Simulation summary

formula; symmetry; case; method; remark; surface energy per unit area [J/m2]
intermetallic Li2Mg4CoAu; No. 166; (11-20) surface plane, t_film = 6.8 Å; PET-MAD-S 1.6 (machine-learned potential); -; 1.0
La4N2S3; No. 58; (100) surface plane, t_film = 10.2 Å; PBE; doubtful: the cells may differ in a second way, such as a distortion that only some of them made, so their differences needn't come from the stated change; 0.9